Task: estimate the HSE06+D3 result for BiAs2SbSe2Te4 in Pm (remark: doubtful: the cells may differ in a second way, such as a distortion that only some of them made, so their differences needn't come from the stated change).
Answer: excess enthalpy over a mechanical mixture of R3m Bi3SbSe2Te4 and R3m As3SbSe2Te4 19.20 meV atom⁻¹

Task: estimate the B1WC result for Bi5AsSb2Se4Te8 in Pm (remark: doubtful: it includes the strain energy of another functional's geometry).
Answer: excess enthalpy over a mechanical mixture of R3m Bi3SbSe2Te4 and R3m As3SbSe2Te4 8.418 meV atom⁻¹